Computed values

We ran r2SCAN meta-GGA on LaRuGe3 (I4mm, no. 107) and found that its electronic DOS in a window of about ±0.2 eV centered on the Fermi energy is 0.375 states/eV per atom.
When Ir3Se2Te4 (C2/m, no. 12) (-1.5% axial strain in the [100] direction) is calculated with DFT (PBEsol), the electronic DOS in a window of about ±0.2 eV centered on the Fermi energy is 0.176 states/eV per atom, the ΔE vs. the undeformed cell is 2.690 meV/atom and the axial stress under uniaxial loading (tensile positive) is -2.567 GPa.